## Ag2As2S3Te2Se (Cm, No. 8)
PET-OMat-S (machine-learned potential) results
remark: doubtful: the cell and its end members may not have kept one structure
Ag2As2S3Te3–Ag2As2S3Se3 mixing energy (Cm endmembers as reference): -0.059 meV per atom

## Ag2As2S3TeSe2 (Cm, No. 8)
PET-OMat-S (machine-learned potential) results
remark: doubtful: the cell and its end members may not have kept one structure
Ag2As2S3Te3–Ag2As2S3Se3 mixing energy (Cm endmembers as reference): 2.287 meV per atom